Simulation summary

| crystal | symmetry | theory | result |
|---|---|---|---|
| Y3ScCSb2 | No. 71 | r²SCAN | interband part of Im ε(ω) at a photon energy of 0.5 eV 30; interband part of Im ε(ω) at a photon energy of 0.75 eV 20; interband part of Im ε(ω) at a photon energy of 1 eV 16; interband part of Im ε(ω) at a photon energy of 1.25 eV 11; interband part of Im ε(ω) at a photon energy of 1.5 eV 9.8; interband part of Im ε(ω) at a photon energy of 2 eV 6.8 |
| K2Pu3O8(TeO3)2 | No. 2 | r²SCAN | electron effective mass m* 22.00 m0 |
| Pd15P2 | No. 148 | r²SCAN | bulk modulus B 162 GPa |
| MgCr3(SO4)3(SeO4)3 | No. 1 | r²SCAN+U shifted to the HSE06 gap | refractive index (589 nm, nearly ⊥ ab plane) 1.17; principal refractive index at 589 nm (19° from a) 1.74; refractive index n at 46° from [010] (λ = 589 nm) 1.79 |
| Mn2Ni9In | No. 123 | r²SCAN | d ln M/d ln V 0.68; bulk modulus B 181 GPa |
| BaZnGe | No. 194 | r²SCAN | heat of formation -0.59 eV/atom |
| CaCeCu2Ge2 | P-3m1 | r²SCAN | Vzz(Ca) -1.06 ×10²¹ V/m²; ηQ(Ca) 0.06; absolute value of eQV_zz/h at the calcium nucleus 1.04 MHz; highest zero-field quadrupole resonance frequency of the Ca nuclei 0.223 MHz; Vzz(Cu) 7.57 ×10²¹ V/m²; ηQ(Cu) 0.01 |
| LaPd2In3 | No. 191 | r²SCAN | bulk modulus B 94 GPa |
| Ti3Au2Ga3 | No. 71 | r²SCAN | mean Bader effective charge QB of Ti 1.11 e; mean Bader effective charge QB of Au -0.78 e; mean Bader effective charge QB of Ga -0.58 e |
| Sr2Pd4AuAs3 | P-4m2 | r²SCAN | average atomic basin volume of strontium from Bader analysis 18.3 Å3; average atomic basin volume of palladium from Bader analysis 20.1 Å3; average atomic basin volume of gold from Bader analysis 22.4 Å3; average atomic basin volume of arsenic from Bader analysis 21.1 Å3 |
| SrMnGaP | P4/nmm | r²SCAN+rVV10 | Sr 4d PDOS at EF (states/eV/Sr atom) 0.36; Mn 3d PDOS at EF (states/eV/Mn atom) 0.60; Ga 4s PDOS at EF (states/eV/Ga atom) 0.050; Ga 4p PDOS at EF (states/eV/Ga atom) 0.54; P 3p PDOS at EF (states/eV/P atom) 0.029 |
| ZrTi7Ni5 | No. 44 | r²SCAN | mean Bader effective charge QB of Zr 0.97 e; mean Bader effective charge QB of Ti 0.80 e; mean Bader effective charge QB of Ni -1.32 e |